{"compound": "CsK2AsO4", "space_group": "#121", "method": "PBEsol", "remark": "doubtful", "reciprocal of the direction-averaged inverse hole effective mass [m₀]": 3.326}
{"compound": "In3Ga5Al2P6As4", "space_group": "#5", "method": "optB88-vdW", "reciprocal of the direction-averaged inverse hole effective mass [m₀]": 0.167}
{"compound": "Mg4MoW3N8", "space_group": "#44", "method": "r²SCAN", "reciprocal of the direction-averaged inverse hole effective mass [m₀]": 0.386, "mixing enthalpy with respect to P63/mmc MgMoN2 and P63/mmc MgWN2 [meV per atom]": -1.787}
{"compound": "SnPb2Cd2S5", "space_group": "Cm", "method": "MS-PBEl", "reciprocal of the direction-averaged inverse hole effective mass [m₀]": 0.407}
{"compound": "ordered SnS1.5Se0.5", "space_group": "#8", "method": "r²SCAN+D3(BJ)", "remark": "doubtful", "reciprocal of the direction-averaged inverse hole effective mass [m₀]": 0.546}
{"compound": "InGa3Se3S", "space_group": "#6", "system": "two-dimensional structure, 2L", "method": "HSE06+D3", "remark": "doubtful", "reciprocal of the direction-averaged inverse hole effective mass [m₀]": 3.467}
{"compound": "LiSr4B3N6", "space_group": "#229", "method": "PBEsol", "reciprocal of the direction-averaged inverse hole effective mass [m₀]": 0.727}
{"compound": "Bi2InO4F", "space_group": "C2/m", "method": "r²SCAN+D3(BJ)", "reciprocal of the direction-averaged inverse hole effective mass [m₀]": 1.390}
{"compound": "ordered In0.6Ga0.4P", "space_group": "#5", "method": "r²SCAN", "reciprocal of the direction-averaged inverse hole effective mass [m₀]": 0.197}
{"compound": "V2FeNiSn2", "space_group": "#122", "method": "PBEsol", "reciprocal of the direction-averaged inverse hole effective mass [m₀]": 1.330, "arithmetic mean of the Voigt and Reuss shear moduli [GPa]": 56.68, "E_Hill [GPa]": 152.1, "elastic tensor component C11 [GPa]": 268.1, "elastic tensor component C12 [GPa]": 104.8}
{"compound": "Ag2Cu2AlInGa2Se4Te4", "space_group": "#5", "method": "PBEsol", "remark": "doubtful: the gap is so narrow that the bands may be inverted", "reciprocal of the direction-averaged inverse hole effective mass [m₀]": 0.189}
{"compound": "Zr6TeSSe10", "space_group": "P1", "method": "HSE06", "reciprocal of the direction-averaged inverse hole effective mass [m₀]": 0.276}